First-principles data

Q: What does DD-r2SCAN give for the Zn-F pair (ZnSn–FO) in rutile SnO2 (minimum-energy configuration at every charge state) (remark: the supercell may bias an open shell's anisotropy; not checked against measurements)?
A: The slope of the defect formation energy versus biaxial strain in the (001) plane (tensile positive) for charge state 0 is -55 meV/% and the strain coefficient of the formation energy for uniaxial stress along [100], tension positive, charge state q = 0 is -11 meV/%.

Q: What does DFT (r2SCAN) give for In at the coincidence interface of Cu(111) with C-terminated 3C-SiC(-1-1-1) (one solute atom per 0.72 nm², matched at 13:9 surface cells, rotated by 13.9°, SiC strained by -1.4% and -1.4%) (remark: this method missed its lab check; an idealized interface, with no sites tried inside the SiC; includes a transfer of charge that parted faces wouldn't have)?
A: The Rice-Wang change in work of separation per solute atom, solute on the SiC fracture surface (negative if embrittling) is -1.50 eV and the solute effect on work of separation, ΔW_sep per unit area, solute on the SiC cleavage surface is -0.33 J m-2.

Task: estimate the ωB97M-V/SMD//B3LYP-D4 result for the aqueous cleavage of the Si-B bond of SiH2(OH)-BH3⁻ (a cluster model of boron-doped silicon) by HF2⁻ with NH4⁺ (explicit solvation by 3 extra waters, 1 molar etchant in preassociated form, direct channel, not via an adduct) (remark: this method missed its lab check).
Answer: electronic part (gas phase) of the Gibbs activation barrier at 25 °C -13.7 kJ/mol, continuum solvation contribution to the Gibbs energy of activation at 25 °C 52.1 kJ/mol, ΔZPE term of the free-energy barrier ΔG‡ at 25 °C 3.4 kJ/mol, thermal enthalpy term in the activation free energy at 25 °C -2.4 kJ/mol and −TΔS contribution to ΔG‡ at 25 °C 53.7 kJ/mol

Q: What does RPBE//rev-vdW-DF2 give for AlCl3I* → AlCl2I* + Cl*, Al/Cu-terminated θ-CuAl2(101)?
A: The Ea from the adsorbed reactant is 0.00 eV.